Calculations on manganese substituting for gallium in GaN (charge +2, spin 1, about C3v symmetry, nucleus: Ga with 4 N at 1.94 to 1.97 Å, 6.08 Å from the atom with the most spin, mean of 6 alike) with PBEsol on HSE06 geometries (remark: the isotropic part lacks core polarization) yield an isotropic ⁶⁹Ga hyperfine coupling a of 1.22 MHz and an axial ⁶⁹Ga hyperfine coupling b (A∥ = a + 2b) of 0.11 MHz. Calculations on the oxygen–magnesium complex (O_i–Mg_Zn) in ZnGaInO4 (space group P2/m, monoclinic) (Ga and Zn ordered in rows, charge +1, spin 1/2, about Cs symmetry, nucleus: Ga with 5 O at 1.86 to 2.21 Å, 3.57 Å from the atom with the most spin, mean of 2 alike) with HSE06 (remark: the isotropic part lacks core polarization) yield an isotropic ⁶⁹Ga hyperfine coupling a of -4.40 MHz and an axial ⁶⁹Ga hyperfine coupling b (A∥ = a + 2b) of 0.32 MHz. With DD-PBE0 on HSE06 geometries, we obtain for a gallium–arsenic divacancy (V_Ga–V_As) in GaAs (charge +1, spin 1/2, about Cs symmetry, nucleus: Ga with 4 As at 2.45 to 2.47 Å, 2.45 Å from the atom with the most spin) (remark: sensitive to the k-mesh; the isotropic part lacks core polarization) an isotropic ⁶⁹Ga hyperfine coupling a of -36.6 MHz and an axial ⁶⁹Ga hyperfine coupling b (A∥ = a + 2b) of 2.69 MHz. With HSE06, we obtain for a gallium vacancy in beta-Ga2O3 (charge +1, spin 1, on the Ga site with 4 O at a mean 1.84 Å, about C1 symmetry, nucleus: Ga with 6 O at 1.90 to 2.12 Å, 1.97 Å from the atom with the most spin) (remark: a lower, rearranged state exists; the state is in doubt; the isotropic part lacks core polarization) an isotropic ⁶⁹Ga hyperfine coupling a of -41.6 MHz and an axial ⁶⁹Ga hyperfine coupling b (A∥ = a + 2b) of -0.46 MHz. Calculations on the hydrogen–gallium complex (H_i–Ga_Si) in α-quartz SiO2 (space group P3221, trigonal) (charge +1, spin 1/2, about C1 symmetry, nucleus: Ga with 4 O at 1.74 to 1.92 Å, part of the defect, 1.91 Å from the atom with the most spin) with DD-PBE0 on HSE06 geometries (remark: HSE06, which gave the structure, may spread the hole too far; the isotropic part lacks core polarization) yield an isotropic ⁶⁹Ga hyperfine coupling a of -77.4 MHz and an axial ⁶⁹Ga hyperfine coupling b (A∥ = a + 2b) of 1.03 MHz. With PBEsol on HSE06 geometries, we obtain for a phosphorus vacancy in GaP (charge -2, spin 1/2, about C2 symmetry, nucleus: Ga with 3 P at 2.41 to 2.57 Å and 1 Ga at 2.84 Å, with the most spin, mean of 2 alike) (remark: this charge is never the stable one; the isotropic part lacks core polarization) an isotropic ⁶⁹Ga hyperfine coupling a of 1262 MHz and an axial ⁶⁹Ga hyperfine coupling b (A∥ = a + 2b) of 16.5 MHz. With r²SCAN on HSE06 geometries, we obtain for the vacancy–gallium complex (V_Zn–Ga_Zn) in ZnO (charge +1, spin 1, about Cs symmetry, nucleus: Ga with 4 O at 1.81 to 1.90 Å, part of the defect, 4.77 Å from the atom with the most spin) (remark: the isotropic part lacks core polarization; in a test radical the isotropic part was over 25% off the all-electron value) an isotropic ⁶⁹Ga hyperfine coupling a of -2.92 MHz and an axial ⁶⁹Ga hyperfine coupling b (A∥ = a + 2b) of 0.15 MHz.